At the r2SCAN meta-GGA level, Tl2CuAuI6 [I4/mmm] shows a harmonic mean of the directional hole effective masses of 0.224 mₑ.

According to r2SCAN meta-GGA, delafossite LaCuO$_2$ [R$\bar{3}$m, rhombohedral] (+0.8% biaxial strain parallel to (10$\bar{1}$0)) (remark: doubtful) has a harmonic mean of the directional hole effective masses of 2.068 mₑ.

According to r2SCAN meta-GGA, LiSn$_2$Cl$_5$ [P1, triclinic] (+3% biaxial strain parallel to (001)) has a harmonic mean of the directional hole effective masses of 1.083 mₑ.

At the DFT (PBEsol) level, KCdCO$_3$F [P$\bar{6}$m2, hexagonal] (pressure: 3 GPa) (remark: doubtful) shows a harmonic mean of the directional hole effective masses of 6.574 mₑ.

According to SCC-DFTB+LJ (tight binding), n-butane (C$_4$H$_{10}$) (pressure: 4 GPa) (remark: doubtful) has a harmonic mean of the directional hole effective masses of 5.408 mₑ.

At the r2SCAN meta-GGA level, Ba$_3$RhC$_3$N$_3$ [P6$_3$/m, hexagonal] (pressure: 6 GPa) shows a harmonic mean of the directional hole effective masses of 1.105 mₑ.

According to r2SCAN meta-GGA, ordered Ag$_2$CdSn$_{0.5}$Ge$_{0.5}$S$_4$ [Pm, monoclinic] has a harmonic mean of the directional hole effective masses of 0.458 mₑ.

At the DFT (PBEsol) level, Sc$_2$GaF$_9$ [P$\bar{3}$m1, trigonal] (under uniaxial strain of -1.2% in the [0001] direction) (remark: doubtful) shows a harmonic mean of the directional hole effective masses of 3.122 mₑ.